First-principles data

formula; space group; case; functional; result
Ti2AlN; R3m; neutral Ti vacancy (site 1 of 2), 28-atom cell, from the pure elements; PBEsol; formation energy 3.9 eV
Y2ZrIr3(10-10) slab; P63/mmc, #194; 4.9 Å film; r2SCAN; surface energy 1.9 J/m2